1. Pb3S2Se in P21/m, (100) surface, 14.6 Å film: DFT (PBEsol) electron affinity χ 4.09 eV
2. CaAgAl3 in I4mm: r2SCAN meta-GGA mean atomic volume 20.4 Å3/atom
3. Mg<sub>6</sub>ZnIn<sub>2</sub> in #189, neutral indium-site vacancy, 27 atoms/cell: vdW-DF2 near-Fermi-level density of states (DOS, window half-width ≈ 0.4 eV) 0.386 states/eV per atom
4. Cu<sub>2</sub>HfP<sub>2</sub>(0001) slab in #164, d<sub>slab</sub> = 12.1 Å: r2SCAN meta-GGA near-Fermi-level density of states (DOS, window half-width ≈ 0.2 eV) 0.140 states/eV per atom
5. Nb<sub>4</sub>Cr<sub>4</sub>CN<sub>3</sub> in #38, neutral oxygen at an interstitial site, 24 atoms/cell: HSE06 hybrid DFT near-Fermi-level density of states (DOS, window half-width ≈ 0.4 eV) 0.241 states/eV per atom
6. TaNbP2 in Pc: BEEF-vdW computed HOMO-LUMO gap 0.000 eV
7. PbTe2 in I4/mcm, Br substituting for Te, 1 in 16: rSCAN (remark: doubtful: it includes the strain energy of another functional's geometry) substitution energy E<sub>sub</sub> -0.52 eV
8. Ta<sub>5</sub>W(101) slab in #123, d<sub>slab</sub> = 12.4 Å: DFT (PBEsol) surface energy 3.11 J m⁻²